DFT results

crystal	space group	system	functional	remark	result
Ca2TeO5	C2/c	on the lattice of Pb2TeO5	PBE	doubtful	hole effective mass (harmonic mean over directions) 4.189 m0
WMo3O12	Pm	-	rev-vdW-DF2	-	hole effective mass (harmonic mean over directions) 1.756 m0
orthorhombic Ba2O9PbTi3	Cmm2, orthorhombic	-	PBEsol	-	hole effective mass (harmonic mean over directions) 0.818 m0
orthorhombic Mg2O5Zn3	Imm2, orthorhombic	-1.5% isotropic strain within the (001) plane	r2SCAN+D3(BJ)	doubtful	hole effective mass (harmonic mean over directions) 0.904 m0
β-N2SZr2	-	-	PBEsol	-	hole effective mass (harmonic mean over directions) 0.453 m0
orthorhombic vanadia	Pmmn, orthorhombic	-3.6% isotropic strain within the (001) plane	PBEsol	-	hole effective mass (harmonic mean over directions) 3.260 m0; strain energy per atom 25.09 meV atom⁻¹; average in-plane stress (tensile positive) -8.781 GPa
trigonal Mg2O3Zn	P-3m1, trigonal	uniaxially strained by +1.6% along [1-100], zero transverse strain	LDA	doubtful	hole effective mass (harmonic mean over directions) 1.177 m0
rhombohedral Ag2O11Ta4	R-3c, rhombohedral	-	PBEsol	-	hole effective mass (harmonic mean over directions) 1.918 m0
tetragonal Br6KNa2Sb	P4/m, tetragonal	-	r2SCAN+rVV10	-	hole effective mass (harmonic mean over directions) 0.444 m0
β-cristobalite silicon dioxide	Fd-3m, cubic	ε_[001] = +2.4%, uniaxial	GLLB-SC	doubtful	hole effective mass (harmonic mean over directions) 1.406 m0
hexagonal O8SiSn6	P63mc, hexagonal	-2.4% isotropic strain within the (0001) plane	PBEsol	doubtful	hole effective mass (harmonic mean over directions) 1.038 m0
triclinic GeS8Sb4Sn	P1, triclinic	-	PBE	-	hole effective mass (harmonic mean over directions) 0.678 m0
tetragonal HfO6Sr2Zr	P4/mmm, tetragonal	at 10 GPa	PBEsol	doubtful	hole effective mass (harmonic mean over directions) 1.174 m0
monoclinic Ga3O6Sc	Cm, monoclinic	-2.4% isotropic strain within the (001) plane	PBEsol	-	hole effective mass (harmonic mean over directions) 3.266 m0; strain energy per atom 12.52 meV atom⁻¹; average in-plane stress (tensile positive) -7.039 GPa
rhombohedral perovskite potassium niobium oxide	-	ε_[11-20] = +1%, uniaxial	RPBE	doubtful	hole effective mass (harmonic mean over directions) 1.681 m0
rhombohedral CoO3Sc	R-3c, rhombohedral	-	PBEsol	-	hole effective mass (harmonic mean over directions) 1.821 m0